First-principles data

With DFT-r2SCAN, we obtain for Ca2RhO3 in Immm, No. 71 a states at the Fermi level per eV per atom of its element (Ca 3d) of 0.019, a states at the Fermi level per eV per atom of its element (Rh 4d) of 0.69 and a states at the Fermi level per eV per atom of its element (O 2p) of 0.074.

Calculations on LaCu2GeSi in I4mm, No. 107 with DFT-r2SCAN yield a states at the Fermi level per eV per atom of its element (La 5d) of 0.39, a states at the Fermi level per eV per atom of its element (La 4f) of 0.083, a states at the Fermi level per eV per atom of its element (Cu 3d) of 0.10, a states at the Fermi level per eV per atom of its element (Ge 4s) of 0.023, a states at the Fermi level per eV per atom of its element (Ge 4p) of 0.30 and a states at the Fermi level per eV per atom of its element (Si 3p) of 0.28.